Simulation summary

With r2SCAN meta-GGA, we obtain for WAu3 (Pmmn) (+1.5% uniaxial strain along [010]) a mean atomic volume of 17.0 A^3/atom.
Calculations on SrAuSe2 (C2/m) with MGGAC yield a direction-averaged hole mass m_h (harmonic mean) of 0.771 m_0.
With MS0, we obtain for NaSrZrBiO6 (F-43m) a computed band gap of 1.94 eV.
Calculations on ferroelectric lithium tantalate (shear strain of +3.38% between the [0001] and [11-20] directions) with LAK (remark: doubtful) yield a direction-averaged hole mass m_h (harmonic mean) of 2.053 m_0.
Calculations on NiIr3Ga4 intermetallic (Im-3m) with BEEF-vdW yield an E_f of -0.34 eV per atom.
Calculations on manganese iron silicide (MnFe2Si) (Fm-3m) (ε_biax = -1.5% in the (001) plane) with PBEsol+DMFT yield a largest long-lived d-shell local moment in the paramagnetic state of 2.654 Bohr magnetons and a largest instantaneous d-shell magnetic moment of 3.005 Bohr magnetons.
Calculations on vanadium oxide (V4O5) (I4/m) with r2SCAN meta-GGA yield a net magnetic moment μ of 1.11 μ_B/atom.
Calculations on WSe3O12 (C2) (-2% axial strain in the [001] direction) with DFT (PBEsol) yield a mean atomic volume of 9.7 A^3/atom.
Calculations on BaFeO2H (P4/mmm) (FM configuration) with DFT (PBEsol) yield a DOS near E_F (about ±0.4 eV) of 0.425 states/eV per atom, a spin polarisation in the vicinity of the Fermi level of -49.64 % and a largest atomic spin magnetic moment of 2.486 Bohr magnetons.
With r²SCAN+SOC, we obtain for cadmium aluminate (Imma) (ε_biax = +3% in the (001) plane) a computed minimum direct energy gap of 2.550 eV.
Calculations on In3Ga5Se5S3 (P3m1) (ε_biax = +1.5% in the (0001) plane) with rev-vdW-DF2 yield an effective mass of electrons of 0.09 m_0.
Calculations on FeCo6Pt7 intermetallic (C2/m) (ε_biax = +3% in the (001) plane) with DFT-LDA yield a DOS near E_F (about ±0.4 eV) of 1.233 states/eV per atom, a spin polarisation in the vicinity of the Fermi level of -49.17 % and a largest atomic spin magnetic moment of 2.877 Bohr magnetons.
Calculations on CdAl2SiO6 (R3) with DFT (PBEsol) yield a mean atomic volume of 9.5 A^3/atom.
Calculations on Sb3Al5PAs7 (R3m) with r²SCAN+rVV10 yield a computed band gap of 0.00 eV.
Calculations on calcium squarate (I41/amd) (uniaxial ε_[100] = +1.6%, ε_⊥ = 0) with TM (remark: doubtful) yield a direction-averaged hole mass m_h (harmonic mean) of 3.180 m_0.
With r²SCAN+D3(BJ), we obtain for hcp argon (P63/mmc) a G_H of 1.91 GPa, an isotropic Young's modulus in the Voigt–Reuss–Hill (VRH) scheme of 4.77 GPa, an E − E_fcc of 0.00 meV atom⁻¹ and a Poisson's ratio from the Hill-averaged bulk and shear moduli of 0.248. In the lab, Ar (solid, Fm-3m) shows a shear modulus of 1 GPa (76.8 K, Hill average of single-crystal elastic constants), a Young's modulus of 2.6 GPa (76.8 K, Hill average of single-crystal elastic constants) and a Poisson's ratio of 0.261 (76.8 K, Hill average of single-crystal elastic constants).
Calculations on Na2ZnSnSSe3 (Cm) with DFT (PBEsol) (remark: doubtful: the gap is so narrow that the bands may be inverted) yield a direction-averaged hole mass m_h (harmonic mean) of 0.880 m_0.
With rev-vdW-DF2, we obtain for MoReSe4 (P-6m2) an E_f of -0.38 eV per atom.
With DFT-LDA, we obtain for TiVGe2Si2 (F222) a DOS near E_F (about ±0.2 eV) of 0.355 states/eV per atom.
Calculations on lead mercury telluride (PbHg3Te4) (Cm) with PET-MAD-S 1.6 (machine-learned potential) yield a mean atomic volume of 38.2 A^3/atom.
With PET-OMAD-S (machine-learned potential), we obtain for Cs2InH5 (P4/mmm) a minimum optical phonon frequency ω_min at the Γ point (imaginary modes negative) of 46.76 1/cm.
With HISS, we obtain for C2N2O6S2 (C2/c) a computed band gap of 6.08 eV.
With DFT (PBEsol), we obtain for calcium manganese fluoride (CaMnF6) (R-3) a G_H of 15.49 GPa, an isotropic Young's modulus in the Voigt–Reuss–Hill (VRH) scheme of 32.37 GPa, a stiffness matrix element C11 of 29.68 GPa, a stiffness matrix element C12 of -10.46 GPa, a stiffness matrix element C13 of 11.55 GPa and a stiffness matrix element C33 of 43.33 GPa.
With PET-OMAD-S (machine-learned potential), we obtain for W3Pb intermetallic (Pm-3n) (constrained to the W3Ge lattice) a G_H of 140.2 GPa, an isotropic Young's modulus in the Voigt–Reuss–Hill (VRH) scheme of 376.0 GPa, a stiffness matrix element C11 of 713.6 GPa, a stiffness matrix element C12 of 234.9 GPa, a stiffness matrix element C44 of 96.46 GPa and a Poisson's ratio from the Hill-averaged bulk and shear moduli of 0.341.